[rev-vdW-DF2] atomic H adsorbed on Ru/Si-terminated CsCl-type RuSi(110) precovered with 2.1 tmm per nm², 0.97 nm² cell, tmm: trimethylenemethane: shortest bond from adsorbate H to surface Ru = 1.64 Å